Crystal; Space group; System; Method; Remark; Result
SiC: 4H-SiC with 3 Cl and 1 Si added, in charge state +2, structure 03901a; -; -; our DFT code (PBEsol); -; energy referenced to the starting point -4.47 eV
Y8N7; Fm-3m, No. 225; compare: mixture; PBEsol; -; "PBEsol equilibrium volume 15.37 Å³/atom; E_f (PBEsol) -1.723 eV/atom"
BAs, doped with 10^20.35 cm⁻³ Be, grown at 900 °C with anion share 0.5 and 10^−1 bar of hydrogen, annealed at 700 °C; -; -; VASP (PBEsol with hybrid band edges); in holes, at the solubility limit; log10 of the doping limit in cm⁻³ 19.22
ReSeS; F-43m, No. 216; -; r2SCAN+rVV10; -; magnetic moment per atom 0.00 μ_B/atom
Ba3OTe; Pnma, No. 62; (110) surface plane; r2SCAN+rVV10; perhaps lowered by a distortion; surface energy per unit area 0.37 J/m^2
BaSrPt; F-43m, No. 216; -; PBE; -; "crystal density 6.38 g/cm3; ΔE vs. competing phases 25 meV/atom; cohesive energy 3.63 eV/atom; electronic density of states at the Fermi level N(E_F) 0.23 per eV per atom"
GaP:Cd ([Cd] = 2×10¹⁶ cm⁻³, ε = +0.6%); -; -; VASP (PBEsol); -; "impurity binding energy 57.5 meV; root mean square (RMS) radius 2.03 nm"
Pt2B2N; I4/mmm, No. 139; (100) surface plane; PBE; -; vacuum work function 5.14 eV
Rb2SiS3; C2/m; -; HSE06; -; theoretical band gap 3.91 eV
Pd2HfIn; Fm-3m, No. 225; -; r²SCAN; -; volume per atom 17.5 Å³/atom
CaHfS3; Pnma, No. 62; -; r²SCAN; -; theoretical band gap 1.83 eV
TlBiOF2; P4/nmm, No. 129; -; HSE06; -; theoretical min. direct gap 4.35 eV
KPtBr3; P21/c, No. 14; -; r2SCAN+rVV10; -; formation energy -0.93 eV/atom
NaAlS2; P63mc; -; r2SCAN+rVV10; -; volume per atom 21.2 Å³/atom
LaPtSi3; I4mm; (100) surface; learned potential, on a structure that it relaxed and DFT didn't; -; "H adsorption energy from a machine-learned potential (structure relaxed with the same potential) -0.12 eV; energy of adsorption of CH3 from a machine-learning force field (MLFF) at the MLFF-relaxed geometry 0.36 eV; MLP-predicted E_ad of H minus that of CH3 on the MLP-relaxed structure -0.48 eV"
Hg3In2Ga4S12; I-4, No. 82; -; HSE06; -; theoretical band gap 2.46 eV